First-principles data

DFT (r2SCAN) gives CaBiF₇ (P2₁/m) a theoretical density of 4.47 g cm⁻³. hybrid DFT (HSE06) gives Na₃ScF₆ (P2₁/c) a theoretical direct gap Eg^dir of 9.33 eV. DFT (r2SCAN) predicts that double perovskite Sr₂LuNbO₆ has a theoretical density of 6.50 g cm⁻³, an energy relative to the most stable decomposition products of -47 meV per atom and an E_coh of 6.54 eV atom⁻¹. DFT (r2SCAN) predicts that Sc4OsCl4 (C2/c) has a theoretical density of 4.31 g cm⁻³, an energy relative to the most stable decomposition products of -95 meV per atom and an E_coh of 4.97 eV atom⁻¹. r²SCAN+D4 predicts that Se₂O₄ (P1̄) has a theoretical bandgap energy of 2.4 eV. DFT (r2SCAN) gives KCu₃O₄ (P4/mmm) a formation energy from the elements of -0.9 eV atom⁻¹. DFT (r2SCAN) predicts that NaCaScF6 (C2/c) has a formation energy from the elements of -4.0 eV atom⁻¹. DFT (r2SCAN) predicts that NaCoN (Cmcm) has a V/N of 18 A^3/atom.